DFT results

According to r2SCAN, a P dopant on a N site adjacent to a S dopant on a N site (PN–SN) in GaN (gallium nitride) (charge state +1, C1 symmetry) has an average P–Ga bond length over 4 bonds to the defect P of 2.195 Å and a net spin magnetic moment of 0 μB.